Relaxed structures from a DFT study of a Si dangling bond (backed by one Ge, one O and one Si) near the interface of HfO2/SiO2 on Si0.5Ge0.5(001) strained to Si

They can include metastable forms and reference structures, such as a clean host or a free molecule. Learned potentials proposed many of the starting structures, and made any amorphous part.

A reaction's end (Ge40H4Hf33O130Si82, charge +1, net moment 1 μB), relaxed in HSE06:
289
Lattice="10.8885 0 0 0 10.8885 0 1.0953 -0.3708 38.3968" pbc="T T T"
O 2.846 2.729 0.04
O 8.31 8.114 0.089
Si 9.461 9.255 0.147
Si 4.03 3.841 0.17
Si 1.969 7.043 0.239
Si 4.031 9.429 0.231
Si 1.595 1.72 0.275
Si 7.479 1.793 0.435
Si 9.106 3.599 0.449
Si 7.21 6.955 0.351
Si 0.201 8.088 1.438
Si 2.83 0.08 1.501
Si 5.641 2.733 1.549
Ge 5.595 8.212 1.531
Si 8.473 0.028 1.57
Si 3.021 5.475 1.573
Ge 0.065 2.779 1.677
Si 8.301 5.396 1.686
Si 4.249 1.366 2.911
Si 9.76 6.774 2.931
Ge 1.536 9.499 2.881
Ge 7.009 9.589 2.94
Ge 1.545 4.185 2.972
Ge 4.311 6.826 3.027
Ge 9.744 1.302 3.11
Ge 6.922 4.074 3.065
Si 5.576 0.01 4.34
Si 2.909 2.732 4.295
Si 8.383 8.154 4.282
Si 8.352 2.721 4.415
Si 0.16 5.475 4.404
Si 2.917 8.211 4.351
Ge 0.254 10.82 4.446
Ge 5.627 5.47 4.494
Ge 6.97 1.344 5.755
Ge 1.61 1.396 5.794
Ge 4.179 4.077 5.792
Si 9.715 4.082 5.783
Ge 1.562 6.835 5.75
Ge 7.07 6.86 5.812
Si 4.266 9.539 5.768
Ge 9.666 9.489 5.782
Si 2.95 0.01 7.183
Si 8.347 0.013 7.161
Ge 5.607 2.726 7.177
Si 11.05 2.716 7.17
Si 8.39 5.433 7.189
Si 2.891 5.49 7.182
Si 5.618 8.184 7.166
Ge 11.067 8.154 7.205
Si 4.28 6.804 8.549
Ge 4.259 1.374 8.629
Si 9.69 1.354 8.551
Ge 1.547 4.094 8.553
Ge 6.99 4.101 8.596
Ge 9.695 6.792 8.636
Ge 7.014 9.53 8.566
Ge 1.56 9.558 8.592
Si 2.972 8.175 9.93
Ge 5.678 0.016 10.02
Si 10.994 -0.011 9.953
Si 8.34 2.682 9.956
Si 2.933 2.804 9.985
Si 5.576 5.443 9.976
Ge 11.081 5.423 10.039
Si 8.351 8.187 10.01
Ge 1.53 1.379 11.237
Si 4.286 4.108 11.438
Ge 9.624 4.055 11.394
Ge 1.645 6.829 11.361
Ge 6.947 6.814 11.362
Ge 4.291 9.521 11.393
Si 9.677 9.529 11.414
Ge 7.036 1.373 11.49
Si 2.909 0.083 12.63
Ge 11.031 2.646 12.725
Si 11.134 8.201 12.696
Si 5.604 2.728 12.85
Si 8.232 5.421 12.774
Si 2.982 5.512 12.824
Si 8.355 -0.062 12.906
Ge 5.636 8.155 12.895
Si 9.876 6.645 13.903
Ge 1.562 4.082 14.041
Ge 1.615 9.6 14.031
Si 4.216 1.319 14.133
Ge 9.738 1.273 14.26
Ge 6.928 4.086 14.307
Ge 4.202 6.881 14.392
Ge 6.933 9.582 14.441
H 9.216 7.727 14.904
Si 2.639 2.5 15.381
Si 10.874 5.18 15.393
Si 0.539 0.183 15.51
Si 8.645 2.93 15.489
Si 3.245 8.787 15.54
Si 4.99 10.472 15.522
Si 5.839 5.751 15.647
O 1.567 1.385 15.901
O 9.746 4.086 15.89
O 7.13 6.717 16
Si 8.038 8.029 15.973
O 3.097 3.288 16.719
O 8.131 2.184 16.835
H 5.282 0.056 16.904
O 11.197 10.267 16.913
O 2.479 8.685 17.006
O 5.163 5.464 17.086
O 8.868 8.113 17.35
Si 1.291 9.39 17.884
O 6.475 3.56 18.217
Si 7.859 2.73 18.34
Si 2.604 3.387 18.264
O 1.082 4.002 18.339
O 10.088 5.932 18.262
Si 5.329 4.665 18.478
O 11.226 8.269 18.545
Si 9.813 7.5 18.561
O 9.236 3.503 18.753
O 2.675 1.916 18.893
O 3.828 4.231 18.935
Si 10.522 4.505 18.948
O 1.984 10.283 19.027
O 7.47 1.525 19.309
O 5.964 5.578 19.643
Si 2.086 0.783 19.87
O 9.04 7.713 19.978
O 0.584 1.288 20.228
O 6.694 10.08 20.305
O 10.724 4.742 20.512
Si 7.554 0.553 20.591
O 9.152 0.275 20.753
O 2.962 0.609 21.2
Si 6.415 5.2 21.16
Si 10.405 1.044 21.392
O 7.857 4.541 21.406
Si 9.23 7.994 21.576
Hf 6.025 8.814 21.654
O 5.307 4.174 21.777
O 6.42 6.676 21.843
O 10.404 8.952 21.912
O 7.103 1.208 21.981
O 3.278 5.772 22
O 10.053 2.431 22.224
Hf 9.747 4.477 22.162
O 4.179 8.237 22.176
O 9.352 6.584 22.416
O 7.892 8.577 22.383
O 2.886 3.16 22.509
Si 3.915 4.386 22.537
O 1.587 7.717 22.477
O 11.044 0.285 22.67
Si 3.049 7.206 22.697
O 5.428 10.279 22.919
Hf 3.175 1.05 23.125
O 11.31 4.815 23.471
Hf 0.728 9.246 23.458
O 2.62 9.97 23.608
Hf 7.609 6.654 23.676
Hf 6.609 0.858 23.877
O 4.925 1.957 23.918
O 1.609 1.827 24.045
O 3.866 4.622 24.186
O 6.5 5.027 24.155
Hf 10.462 1.551 24.295
O 8.433 1.994 24.337
O 8.886 4.873 24.271
O 3.384 7.236 24.368
O 5.908 7.632 24.37
Hf 1.872 3.839 24.511
Hf 4.466 9.215 24.475
O 11.492 7.839 24.985
Hf 10.455 6.042 25.064
O 8.764 7.454 25.121
O 10.672 10.619 25.067
O 6.248 10.166 25.234
Hf 7.526 3.62 25.349
Hf 5.071 5.935 25.323
O 3.741 0.34 25.393
O 11.035 3.078 25.589
O 1.408 5.496 25.781
O 6.606 1.689 25.869
Hf 4.569 2.202 26.052
O 2.743 3.014 26.22
O 5.612 4.021 26.257
Hf 2.183 7.326 26.343
O 3.737 8.785 26.365
O 6.731 6.276 26.653
O 3.782 6.04 26.836
O 9.822 6.004 26.938
O 8.638 9.776 26.856
Hf 6.854 -0.242 27.099
Hf 8.333 7.59 27.123
Hf 10.556 10.435 27.124
O 1.487 0.781 27.186
O 8.016 3.762 27.24
O 1.308 9.127 27.204
Hf 3.045 10.479 27.251
O 9.959 1.465 27.369
Hf 0.966 2.718 27.495
O 4.722 0.898 27.679
O 6.541 8.82 27.895
Hf 6.542 4.925 28.227
O 1.969 6.906 28.396
O 10.003 7.939 28.357
O 7.293 1.144 28.518
O 10.417 3.919 28.532
O 2.275 3.789 28.648
Hf 8.904 2.504 28.712
O 4.941 3.677 28.787
Hf 3.406 5.474 28.821
O 8.055 6.18 28.873
Hf 9.987 5.862 29.082
O 5.248 6.396 29.172
O 2.797 9.724 29.206
O 10.652 10.334 29.2
Hf 0.86 8.515 29.31
Hf 5.629 1.889 29.536
O 0.953 1.872 29.685
O 7.328 3.472 29.739
Hf 5.803 8.332 29.724
O 5.437 10.481 29.973
O 3.765 1.51 30.229
O 11.097 6.939 30.444
Hf 2.389 2.972 30.531
O 9.299 1.876 30.599
O 2.93 5.108 30.704
O 7.412 8.209 30.709
Hf 10.924 0.489 30.914
Hf 3.645 10.369 30.852
O 9.573 4.652 31.084
O 4.445 8.482 31.224
O 0.928 9.36 31.216
O 5.885 2.5 31.575
Hf 7.96 3.242 31.73
O 1.978 0.849 31.929
O 1.097 3.69 31.987
Si 10.617 4.495 32.295
Si 7.747 8.407 32.273
O 3.541 3.389 32.391
O 7.109 4.922 32.423
O 9.204 7.847 32.535
Hf 11.192 7.864 32.473
O 9.911 0.098 32.605
O 2.432 7.216 32.59
O 7.497 9.952 32.647
Si 4.859 2.601 32.843
Hf 2.549 5.19 32.783
O 11.274 5.811 32.944
O 7.845 1.707 32.963
O 3.25 9.842 33.023
O 6.541 7.591 33.09
O 4.282 1.122 33.211
Si 8.442 0.247 33.251
Si 2.776 0.474 33.316
O 4.766 5.954 33.276
Hf 4.093 7.955 33.288
O 9.813 3.576 33.401
Si 6.413 5.942 33.426
O 5.453 3.311 34.185
O 11.219 8.706 34.272
O 1.951 0.776 34.633
O 2.472 5.207 34.745
O 7.219 5.844 34.842
O 8.294 0.063 34.874
Si 10.019 3.422 35.058
O 3.456 7.619 35.148
O 11.539 2.869 35.42
O 8.825 2.497 35.591
O 9.669 4.899 35.596
O 9.297 7.45 35.595
O 3.513 2.521 35.674
Si 5.136 2.782 35.707
Si 10.791 8.127 35.703
O 6.226 1.562 35.837
Si 1.984 1.937 35.769
Si 8.523 6.045 35.796
Si 2.482 6.456 35.762
Si 7.837 1.237 35.877
O 11.869 6.983 36.072
O 5.464 3.768 36.969
O 10.837 9.2 36.957
O 1.9 1.226 37.224
O 2.905 5.882 37.227
O 7.914 5.952 37.3
O 8.152 0.779 37.386
H 5.731 9.607 37.387
H 10.675 3.65 37.516
O 3.997 7.948 38.231
